First-principles data

Ti_W + H adatom pair in a suspended 2H-WS2 monolayer was studied in rev-vdW-DF2 (remark: depends on the cell's size; the same atoms are lower as another defect; such values missed their lab check), where its (1+/0) level relative to the valence band maximum equals -0.23 eV, its (1+/0) level's depth below the conduction band minimum equals 2.09 eV and its position of the +1/0 defect transition level relative to E_vac equals -6.16 eV.
A rhenium-for-silicon substitution in quartz (SiO2) (P3_221) was studied in r2SCAN with HSE06 band edges (remark: spin-orbit coupling matters here, and is left out; less sure for a partly filled d or f shell; the host's gap may be too narrow), where its (1+/0) level relative to the valence band maximum equals 3.90 eV, its (1+/0) level's depth below the conduction band minimum equals 3.90 eV, its (0/1−) level relative to the valence band maximum equals 5.81 eV, its (0/1−) level's depth below the conduction band minimum equals 1.99 eV, its (1−/2−) level relative to the valence band maximum equals 6.49 eV and its (1−/2−) level's depth below the conduction band minimum equals 1.30 eV.